Pd on W's site in free-standing monolayer 2H-WSe2; r²SCAN+rVV10; q at EF = E_VBM + Eg/2 0.00 e
Y on Se's site in free-standing monolayer 2H-MoSe2; dielectric-dependent range-separated hybrid r²SCAN; q at EF = E_VBM + Eg/2 0.00 e; maximum stable charge state 1 e; most negative thermodynamically stable charge -1 e
Na adatom on freestanding monolayer 1T-SnS2; rev-vdW-DF2; q at EF = E_VBM + Eg/2 1 e
Ni on S's site in free-standing monolayer 2H-WS2; r²SCAN+rVV10; q at EF = E_VBM + Eg/2 0.00 e
Ni adatom defect in free-standing monolayer MoTe2 (2H phase); HSE06 hybrid DFT; q at EF = E_VBM + Eg/2 0.00 e; maximum stable charge state 1 e; most negative thermodynamically stable charge 0.00 e
O on N's site beside a vacancy of N in free-standing monolayer h-BN; dielectric-dependent range-separated hybrid r²SCAN; q at EF = E_VBM + Eg/2 0.00 e; maximum stable charge state 2 e; most negative thermodynamically stable charge -1 e
monolayer 1T-HfS2 (free-standing) containing OH_S; r²SCAN+rVV10; q at EF = E_VBM + Eg/2 1 e
Nb on Mo's site beside O on S's site in free-standing monolayer 2H-MoS2; dielectric-dependent range-separated hybrid r²SCAN; q at EF = E_VBM + Eg/2 -1 e; maximum stable charge state 0.00 e; most negative thermodynamically stable charge -1 e